Calculated properties

Formula & System & Method & Remark & ZPE(TS) − ZPE(initial state), H isotope [eV] & ZPE correction to the forward barrier (D) [eV] & Zero-point vibrational energy correction to the reverse activation barrier, ordinary hydrogen (¹H) [eV] & ZPE correction to the reverse activation energy (D) [eV] & Reaction ZPE change, products minus reactants, with ¹H [eV] & Zero-point energy correction to the reaction energy, with deuterium [eV] \\
\hline
dangling bond of N3≡Ga• type near the GaN(0001)/HfO$_{2}$ interface & 0.7 Å into the GaN from interface 1, the Ga face, (0001), of GaN against HfO2, total charge 0, reaction: Ga• + H2O → Ga-OH + H & DFT (r2SCAN) & one path at one site in one model; the end was held apart, and is no minimum; the released atom ends up bonded, not free; a doubtful saddle; no saddle lies above both ends; the path dips below its start; the reactants have a lower arrangement; only H's modes are counted; not checked against measurements & -0.181 & -0.128 & 0.000 & 0.000 & -0.181 & -0.128 \\
O vacancy near the interface of monoclinic HfO$_{2}$(001) on amorphous SiO$_{2}$ & 0.8 Å into the monoclinic HfO2 from interface 2, total charge 0, reaction: among the atoms of the O vacancy + H2, a step that forms Hf-H & DFT (r2SCAN) & one path at one site in one model; a more direct path may be much lower; the start was held apart, and is no minimum; a doubtful saddle; no saddle lies above both ends; only H's modes are counted; not checked against measurements & 0.000 & 0.000 & -0.033 & -0.023 & 0.033 & 0.023 \\